AcCdGa3 (space group I-4m2, No. 119), spin-orbit: if heavy
functional: the Boltzmann equation for a metal (r2SCAN, scaled by Ziman's formula, with PBEsol's spin-orbit correction)
ρph(77 K) from Ziman's formula (r2SCAN, with any SOC correction): 5.75 micro-ohm cm

BiBO3 (bismuth orthoborate) (space group Cc, No. 9)
functional: HSE06 with spin-orbit coupling
Eg^dir − Eg (HSE06+SOC): 0.12 eV
valley splitting at the valence band maximum (HSE06): 117 meV
Rashba-like share of the spin pattern at the bottom of the conduction band (HSE06 hybrid functional): 81 %

ZnBeTe2 (space group P-4m2, No. 115)
functional: Boltzmann equation in r2SCAN+rVV10
off-diagonal fraction κOD/κL at 300 K (BTE, r2SCAN): 0.19 %
lattice thermal conductivity anisotropy ratio κ_max/κ_min at 300 K (BTE, r2SCAN): 1.20
lattice thermal conductivity along the least conductive direction at 300 K (BTE, r2SCAN): 18.86 W/(m K)
average phonon broadening relative to mode frequency at 300 K from the BTE with the r2SCAN functional: 0.50 %
average κ_lat (r2SCAN+vdW, 300 K): 21.4 W/(m K)

HfTi2Nb6Mo (space group R-3m, No. 166)
functional: r2SCAN meta-GGA
ΔEf: 0.05 eV/atom